Crystal & Space group & Method & Result \\
\hline
K₂NbVCl₆ & C2/m, no. 12 & r2SCAN+U+rVV10 & cell volume per atom 24.9 Å³ per atom \\
Fe₂Ga₅ & P4/mbm, no. 127 & r2SCAN meta-GGA & transport spin polarization for the optimal current direction 0.0 %; max. AM spin splitting 0.00 eV; average altermagnetic (AM) splitting of opposite-spin bands 0.000 eV; energy gain of the most stable altermagnetic configuration over the lowest non-altermagnetic one -44.5 meV per magnetic atom \\